{"compound": "In2SeS", "system": "2D sheet, +2.4% uniaxial strain along the shortest lattice vector", "method": "CHGNet 0.3.0 (machine-learned potential)", "E_strain [meV/atom]": 1.100, "uniaxial membrane stress (negative in compression) [N/m]": 0.382}
{"compound": "orthorhombic HfZr2TiO8", "space_group": "Cmm2", "system": "under biaxial strain of +2.4% in the (001) plane, other dimensions fixed", "method": "GGA-PBEsol", "E_strain [meV/atom]": 18.22, "mean biaxial stress (tension positive) [GPa]": 9.503}
{"compound": "Mo7RuN8", "space_group": "P-3m1", "system": "-1.5% biaxial strain in the (0001) plane", "method": "PET-OMAD-S (machine-learned potential)", "E_strain [meV/atom]": 8.165, "mean biaxial stress (tension positive) [GPa]": -9.146}
{"compound": "monoclinic Ir2Ni2SiGe3", "space_group": "Pm", "system": "ε_biax = +2% in the (001) plane", "method": "PET-OMAD-S (machine-learned potential)", "E_strain [meV/atom]": 8.184, "mean biaxial stress (tension positive) [GPa]": 4.576}
{"compound": "NiSnNb2O8", "space_group": "C2/m", "system": "+1% biaxial strain in the (001) plane", "method": "PET-OMat-S (machine-learned potential)", "E_strain [meV/atom]": 1.801, "mean biaxial stress (tension positive) [GPa]": 2.000}
{"compound": "trigonal GaAlNP", "space_group": "P3m1", "system": "shear strain of +4.5% between the [11-20] and [1-100] directions", "method": "PET-OMat-S (machine-learned potential)", "E_strain [meV/atom]": 6.397, "shearing stress [GPa]": 2.937}
{"compound": "CoNi2TeO6", "space_group": "R3", "system": "-1.5% biaxial strain in the (0001) plane", "method": "PET-OMat-S (machine-learned potential)", "E_strain [meV/atom]": 4.734, "mean biaxial stress (tension positive) [GPa]": -4.613}
{"compound": "monoclinic Ti3NbB4", "space_group": "Pm", "system": "ε_biax = -3.6% in the (010) plane", "method": "MACE-MPA-0 (machine-learned potential)", "E_strain [meV/atom]": 43.84, "mean biaxial stress (tension positive) [GPa]": -19.16}